Simulation summary

DFT (r2SCAN) gives tetragonal V₂Ni₉As (space group P4/mmm, #123) (remark: metallic, and in good metals electrons carry most of the heat) a ratio of bulk to shear moduli (K/G) of 2.47, a P-wave velocity VP of 6.16 km/s, a sound velocity vT (shear mode) of 3.16 km/s, an average sound speed v_avg of 3.54 km/s, a θ_Debye of 473 K and a minimum lattice thermal conductivity of 1.4 W/m·K.

r²SCAN+rVV10 predicts that tetragonal Ba₂Ir₂SnSi (space group P4mm, #99) has a stiffness matrix element C11 of 114 GPa, a stiffness matrix element C12 of 32.0 GPa, a stiffness matrix element C13 of 15.5 GPa, a stiffness matrix element C33 of 24.0 GPa, a stiffness matrix element C44 of 10.5 GPa and a stiffness matrix element C66 of 58.3 GPa.

r²SCAN+rVV10 predicts that monoclinic C₄H₁₀Cl₄O₂W (space group Cc, #9) has a cohesive energy per atom with spin-orbit coupling (SOC) of 4.01 eV/atom.

DFT (r2SCAN) gives orthorhombic Ti₂TaAl (space group Cmcm, #63) a mean interband ε″ (800–2500 nm) of 43.

hybrid DFT (HSE06) gives tetragonal Fr₄Ca₃H₁₀ (space group I4/mmm, #139) a computed Eg^dir of 3.76 eV, a computed band gap with SOC of 3.70 eV and a computed minimum direct band gap with spin-orbit coupling of 3.70 eV.

DFT (r2SCAN) gives tetragonal Sc₂TaFe (space group P4mm, #99) a Sc-projected spin moment magnitude from a calculation with spin-orbit coupling of 0.20 μ_B, a Ta-projected spin moment magnitude from a calculation with spin-orbit coupling of 0.20 μ_B, a Fe-projected spin moment magnitude from a calculation with spin-orbit coupling of 1.78 μ_B and a net spin moment with SOC of 1.51 μB per formula unit.

hybrid DFT (HSE06) predicts that tetragonal TmLuCu₂O₂Se₂ (space group P4mm, #99) (remark: 4f levels left out) has a computed Eg^dir of 2.28 eV.

DFT (r2SCAN) predicts that tetragonal Ni₁₂ZnAs₃ (space group P4/mmm, #123) has a magnetic moment per atom of 0.00 μ_B/atom.

DFT (r2SCAN) predicts that Ta4BC2 (space group Cmcm) has an imaginary part of the interband dielectric function at 3 eV of 14 and an imaginary part of the interband dielectric function at 5 eV of 12.

r²SCAN+rVV10 predicts that monoclinic ScNpCl₆ (space group C2/m, #12) has a Np magnetic moment of 3.67 μ_B.

hybrid DFT (HSE06) predicts that monoclinic CaAgAs (space group P2₁/m, #11) has a computed Eg^dir of 0.10 eV, a computed band gap with SOC of 0.09 eV and a computed minimum direct band gap with spin-orbit coupling of 0.09 eV.

r²SCAN+rVV10 predicts that orthorhombic Ag₂HgGeTe₂S₂ (space group Fmm2, #42) has a Bader volume averaged over Ag sites of 23.2 Å^3, a Bader volume averaged over Hg sites of 28.1 Å^3, a Bader volume averaged over Ge sites of 16.7 Å^3, a Bader volume averaged over Te sites of 36.3 Å^3 and a Bader volume averaged over S sites of 26.5 Å^3.